{"compound": "CsLi2RhCl6", "space_group": "R-3", "system": "at 6 GPa", "method": "GGA-PBEsol", "theoretical minimum direct band gap [eV]": 2.086}
{"compound": "HfSe2Cl2", "space_group": "#2", "method": "HISS+SOC", "theoretical minimum direct band gap [eV]": 2.708}